formula & space group & case & method & remark & result \\
\hline
shorted capacitor of polar (Pca21) Hf0.5Zr0.5O2 (001) on Ti-ended TiN(111) and under RuAl(110) & - & 8 cation planes thick, ordered alloy, rock-salt TiN and CsCl-type RuAl strained to fit the film, abrupt single-domain model, polarization counted from cubic fluorite, polarized toward the top interface & LDA on r²SCAN+rVV10 geometries & the same calculation in HSE06 missed its lab check & Schottky barrier for electrons ΦBn (P away from the contact) 0.81 eV; electron Schottky barrier height with polarization pointing toward the interface 1.54 eV; hole barrier Φh at the interface with negative bound polarization charge 3.21 eV; hole Schottky barrier height with polarization pointing toward the interface 2.48 eV \\
SiC & P63mc & interstitial Ni at the Si core of the basal 90° Shockley partial, 4H polytype, Burgers vector 1/3⟨1-100⟩, line along ⟨11-20⟩, glide plane (0001), core structure: glide set, with the single-period reconstruction, one defect per 12.3 Å of line & r2SCAN & this method missed its lab check in Si; the clean core has a lower form, which was corrected for & defect–dislocation binding energy at EF = EV + 0.51 eV, positive for attraction 2.35 eV; defect–dislocation binding energy at EF = EV + 2.07 eV, positive for attraction 2.02 eV \\
Ru(0001), with a quarter layer of O in hcp hollows (2×2) & - & band of the antisymmetric C-H stretch of CH3 bonded to Pt (6 modes per cell) at the reacting site after the step Pt(MeCp)Me3 → C9H15Pt* + H* (Pt(MeCp)Me3 dissociates at a C-H bond of the ring's methyl), 1.0 nm² supercell & rev-vdW-DF2 & the product may have lower forms & bond length averaged over the stretching bonds 1.101 Å \\
W-substituted Zn₂SnO₄ (P₄₁₂₂) (3.12% Zn-site substitution, [W] = 7.7×10²⁰ cm⁻³) & - & periodic neutral impurity centers of point group 2, first coordination shell of 6 O, pristine r2SCAN lattice vectors, non-SOC calculation & r2SCAN & not checked against measurements & shift due to doping of the lowest-energy majority-spin level arising from the splitting of the valence band maximum (VBM) -0.238 eV; spectral wt. (lowest VB-edge sublevel, maj. spin) 7 %; shift due to doping of the second-lowest majority-spin level arising from the splitting of the valence band maximum (VBM) -0.010 eV; share of the valence-band-edge spectral weight in its second-lowest split component (majority spin) 82 % \\
diffusion of the Si vacancy along the coincidence interface of tetragonal WSi2(110) with Ti-terminated TiN(111) & - & commensurate 4:9 interface supercell, rotated 0.2°, TiN strained 1.2%/0.4% & r2SCAN & this method missed its lab check; an idealized interface & E_segr vs the same defect in bulk WSi₂ (<0 = bound) -0.67 eV \\
corundum (Al₂O₃) & - & Nb on the Al site, charge -1, spin 3/2, about C3 symmetry, nucleus: Nb with 6 O at 2.11 to 2.16 Å, part of the defect and with the most spin & HSE06 & transition-metal guests' couplings missed their lab check; much of the isotropic part may be the PAW potential's error; the PAW potential put a test molecule's isotropic part far off; the orbital term is left out, and may be large & A_iso(⁹³Nb) -254 MHz \\
O diffusion along the coincidence interface of Cu(111) with β-Si3N4(0001) & - & matched at 9:1 surface cells, rotated by 0°, Si3N4 strained by -0.3% and -0.3% & RPBE & the same calculation in r2SCAN missed its lab check; an idealized interface & segregation energy relative to the most stable site in bulk Cu (negative = favourable) -2.86 eV \\
C interstitial near the amorphous HfO₂/amorphous InGaZn₄O₇ interface & - & 4.5 Å into the amorphous InGaZn4O7 from interface 2, bonded to 3 O at charge +4, bonded to 1 Ga + 2 O at charge +2 & r2SCAN & one site in one model; shallow levels aren't counted & preferred charge state for a Fermi level at the valence band top of amorphous InGaZn₄O₇ 4 e; defect charge state with the Fermi level at the conduction band edge of amorphous InGaZn₄O₇ 2 e \\
W & Im-3m & ordered alloy formed by replacing 1 out of every 16 W atoms with Hf, uncharged W₁₅Hf ordered cell, symmetry Pm-3m & r2SCAN & good to about 1 Å³ & volume difference from the pure host crystal per hafnium atom 3.3 Å³ \\
AlN, layered hexagonal, buckling suppressed by constraint, cation-site dopants Mg (16.7%) and Si (16.7%) & - & pinned to the wurtzite polymorph's (0001) surface mesh, biaxial in-plane strain of 0%, cation disorder from a single Al₃₂Mg₈Si₈N₄₈ SQS & PBEsol & not checked against measurements & a 3.126 Å; lattice parameter c 4.432 Å \\
V_O defect in the vicinity of the interface between Al₂O₃ and the As-terminated (001) surface of In₀.₅Ga₀.₅As & - & 3.0 Å into the amorphous Al2O3 from interface 2, the lower As-terminated (001) face of In0.5Ga0.5As against Al2O3, at a site bonded to 3 Al, Fermi level at the VBM of In0.5Ga0.5As, against O2 molecules & HSE06 & one site in one model; includes a wider rearrangement of the stack; not checked against measurements & E^f (q = 0) 6.32 eV \\
a-InGaZnO (In:Ga:Zn = 3:1:1) & - & O atom (bonded to 4 In; 2.92 Å from the defect) at interstitial H (charge +1; as a hydroxyl; nearest metals In at 2.5 Å, Ga at 2.6 Å, Zn at 2.6 Å, In at 2.6 Å and In at 2.7 Å) & r2SCAN & not checked against measurements; a learned potential made the glass; without the cell's charged background, about 0.2 eV higher per unit of positive charge; with the core hole its sign may differ & O 1s BE shift (initial state only) vs. mean O BE of the defect-free film 0.65 eV; initial-state O 1s core-level shift (CLS) from the same atom's binding energy in the pristine structure 0.14 eV \\
the gas-phase oxygen transfer Ir(CH2CHCH2)(CO)2 + N2O → IrO(CH2CHCH2)(CO)2 + N2 & - & - & PBE0-D3(BJ)//ωB97X-D3(BJ) & the same calculation in ωB97M-V missed its lab check on activation energies; a far lower saddle may exist & relative enthalpy ΔH of the singlet TS in step 1 of 2 at 298 K (separated reactants as zero) 191.0 kJ mol⁻¹ \\
HfSiO₄ & I4₁/amd & Mn on the Hf site, charge +1, spin 2, about Cs symmetry, nucleus: Hf with 8 O at 2.06 to 2.38 Å, 3.9 Å from the atom with the most spin & HSE06 & hardly checked against measurements for such a metal; the ground state is unsure; the isotropic part lacks core polarization & ¹⁷⁷Hf A-tensor eigenvalue of smallest magnitude -3.28 MHz; hafnium-177 hyperfine interaction tensor eigenvalue with the middle absolute value -3.29 MHz; largest-magnitude principal value of the ¹⁷⁷Hf hyperfine tensor -3.45 MHz \\
As vacancy in the interface region of Al₂O₃ on As-terminated GaAs(001) & - & 3.6 Å into the GaAs from interface 1, the upper As-terminated (001) face of GaAs against Al2O3, at a site bonded to 4 Ga & HSE06 & one site in one model; a metastable level; includes a wider rearrangement of the stack; the defect moves or rebonds away from this site; this method missed its lab check; includes rebonding & vertical CTL from q = +1 to q = 0 with respect to the GaAs VBM 1.22 eV; lattice relaxation energy following the vertical +1 → 0 transition 0.48 eV; vertical CTL from q = 0 to q = +1 with respect to the GaAs VBM 0.23 eV; lattice relaxation energy following the vertical 0 → +1 transition 0.52 eV; mass-weighted distortion ΔQ (+1/0) 7.3 amu^½ Å \\
non-crystalline SrTiO₃ & - & reaction Sr-O + H2 → Sr-H + H-O of one molecule with one Sr-O bond, bond length 2.47 Å, site chosen for a low product, attacked atom Sr (8 O), leaving atom O (1 Ti, 2 Sr, at 102° and 117° to the bond) & PBE0-D3(BJ) on r²SCAN+rVV10 geometries & the same calculation in r2SCAN+rVV10 missed its lab check on reaction energies; a learned potential made the glass; other bonds change too; the search is unsure in glasses with a metal; reducing the cations instead may be far more favourable; the attacked bond doesn't fully break & ΔEr with respect to the isolated gas molecule and the empty glass host (exothermic if < 0) -0.14 eV \\
amorphous In-Ga-Zn oxide (In:Ga:Zn = 2:1:3) & - & O atom (neighbours Zn at 1.90 Å (which has 4 O), In at 2.08 Å (5 O), In at 2.15 Å (6 O), In at 2.28 Å (6 O)), defect-free, quenched sample 3, 1 eV broadening, energy scale calibrated to ZnO's measured peak & r²SCAN with a full core hole & such values missed their lab check; a learned potential made the glass & oxygen K-edge XAS onset (0.25 Mb cross-section threshold) 531.83 eV; center of gravity of the O K-edge absorption from 528 to 548 eV 538.74 eV; location of the 1st of 5 maxima in the O K-edge absorption cross-section 533.6 eV; energy of the 2nd of 5 peaks in the O K-edge XANES 535.8 eV; energy of the 3rd of 5 absorption maxima at the oxygen K edge 539.3 eV; position of the 4th of 5 absorption peaks at the O K edge 542.9 eV \\
OsSi & Pm-3m & free-standing [100] NW (diameter 0.94 nm), modeled as a periodic Os₈Si₈ cell of 16 atoms & PBEsol on rescaled r²SCAN geometries & functionals differ widely on its moments; its moments gain little, and may vanish with more k-points & Fermi-level DOS per atom 0.709 states/(eV atom) \\
dissociation of adsorbed N₂O to adsorbed NO and N on Rh(111) with 1.9 preadsorbed acetylacetonate ligands per nm² & - & 1.57 nm² cell, acac: acetylacetonate & r²SCAN+rVV10//rev-vdW-DF2 & the same calculation in rev-vdW-DF2 missed its lab check on clean surfaces' barriers; the slab's lower magnetic state isn't used; the clean surface's cell may differ in width & transition-state energy relative to that on the clean surface, both referenced to the gas phase 0.06 eV \\
YAl₃N₄ & Cm & Be on the Y site, ordered alloy, chemical potentials referenced to the elemental phases & r²SCAN with HSE06 band edges & not checked against measurements & formation energy (EF = Eg/2) 0.91 eV; most stable charge state with the Fermi level at midgap -1 e \\
α-cristobalite SiO₂(101) slab bearing 4.9 single silanols (≡Si-OH) per square nanometer of surface & - & band of the O-H stretch of hydrogen-bonded OH bonded to Si (one mode per cell) at the reacting site before the step O-HfCl3* + H2S → O-HfCl2(SH)* + HCl (earlier: HfCl4 binds at O-H and loses Cl as HCl), 1.6 nm² supercell & rev-vdW-DF2 & not checked against measurements & infrared band strength per cell for out-of-plane polarisation 120 km/mol \\
nitrogen interstitial close to the SiO₂/Si₃N₄ interface & - & depth 1.1 Å in amorphous SiO₂ measured from interface 2, bonds to 1 N and 1 Si in the +1 charge state and to 3 Si in the -3 state & r2SCAN & one site in one model; its depth differs with its charge; the same calculation in HSE06 missed its lab check & +1/-1 trap level above the valence band edge of amorphous Si₃N₄ 0.00 eV \\
Si-site-doped SiGe (F-43m) with 7.3×10²⁰ S atoms per cm³ (3.12% of that sublattice) & - & chemically ordered alloy, ordered neutral dopants, lattice constants fixed at pristine r2SCAN values, dopant site symmetry -43m, SOC neglected & HSE06 on r²SCAN geometries & not checked against measurements; another form is close in energy, and other methods may prefer it; its carriers are neither clearly free nor bound & L-valley offset from the conduction band edge in the undoped material 0.427 eV \\
(0001)-oriented β-Si₃N₄ with 6.0 NH₂ and 6.0 NH surface species per nm² & - & band of the Si-N stretch of NH2 bonded to Hf and Si (the higher in wavenumber of 2 such; 3 modes per cell) at the reacting site after the step N-H* + HfBr4 → N-HfBr3* + HBr, 1.5 nm² supercell & PBEsol & the product may have lower forms & bond length averaged over the stretching bonds 1.757 Å \\
monoclinic ZrO₂ & - & complex of Ti on the Zr site and the O self-interstitial, charge-state-specific ground-state geometry & HSE06 & not checked against measurements & relaxation volume at charge -2, Fermi level at the top of the valence band -3.5 Å³; relaxation volume ΔV_rel of the -2 charge state, Fermi energy at the conduction band edge -2.3 Å³; rate of change of the formation energy with equibiaxial tensile strain in (001), charge -2, Fermi level at the top of the valence band 52 meV/%; strain derivative of the defect formation energy under uniaxial tension along [100], charge state -2, Fermi level at the VBM 46 meV/% \\
Mo & Im-3m & decohesion at a (100) layer of magnesium atoms substituting for molybdenum, magnesium sheet concentration 2.52/nm², equivalent to 1 in every 4 primitive planar cells, neutral supercell, split at an interlayer distance of 1.58 Å & PBEsol on rescaled r²SCAN geometries & the same calculation in r2SCAN missed its lab check; may be of another magnetic state & change in relaxed ideal work of fracture per Mg atom (energy at the new surface minus that in the bulk, negative if embrittling) -2.46 eV; relative change in relaxed W_sep vs. the pure crystal -14.2 % \\
β-Ga₂O₃ & - & complex of Li on the Ga site and Li in an interstitial position, charge 0, spin 1/2, on the Ga site with 4 O at a mean 1.84 Å, about C1 symmetry, nucleus: Ga with 4 O at 1.82 to 1.86 Å, 3.31 Å from the atom with the most spin & r²SCAN on HSE06 geometries & a lower, rearranged state exists; the isotropic part lacks core polarization; in a test radical the isotropic part was over 25% off the all-electron value & isotropic hf interaction constant a of ⁶⁹Ga -22.9 MHz; Ga-69 dipolar hyperfine constant A_dip (A∥ = A_iso + 2A_dip) 0.62 MHz \\
wurtzite GaN & P63mc & Fe on Ga's site next to Sn on Ga's site, charge 0, spin 2, about Cs symmetry, nucleus: Ga with 4 N at 1.90 to 1.97 Å, 3.2 Å from the atom with the most spin, mean of 2 alike & DD-PBE0 on HSE06 geometries & the isotropic part lacks core polarization & isotropic hf interaction constant a of ⁶⁹Ga 6.79 MHz; Ga-69 dipolar hyperfine constant A_dip (A∥ = A_iso + 2A_dip) 0.57 MHz \\
NH₂O⁻-induced Si–C bond scission in Si(OH)₂F–CH₃ (low-k OSG cluster model) in aqueous solution & - & 3 additional explicit H₂O, etchant at 1 mol L⁻¹, associative reaction path & ωB97M-V/C-PCM//B3LYP-D4 & this method missed its lab check & G_rel of the product complex (25 °C, reference: infinitely separated reactants) -118.9 kJ mol⁻¹ \\
RhSi & Pnma & interstitial Al & PBEsol on r²SCAN geometries & not checked against measurements; it pushes an atom of Si off its site & dissolution energy of Al, referenced to bulk Al 2.12 eV \\
amorphous In-Ga-Zn oxide (In:Ga:Zn = 1:1:4) & - & Zn atom (bonded to 4 O at 1.91 to 2.08 Å), defect-free, quenched sample 5 & HSE06 on r²SCAN geometries & such values missed their lab check; a learned potential made the glass & ⁶⁷Zn C_Q 24.3 MHz \\
CH₃ on Al/Co-terminated CoAl(110) with 14.3 preadsorbed Al atoms/nm² & - & 0.91 nm² surface supercell & optB88-vdW//rev-vdW-DF2 & the same calculation in rev-vdW-DF2 missed its lab check on clean surfaces & chemisorption or physisorption energy (negative if bound) -2.70 eV; change in adsorption energy relative to the clean surface (positive = weaker binding) -0.52 eV \\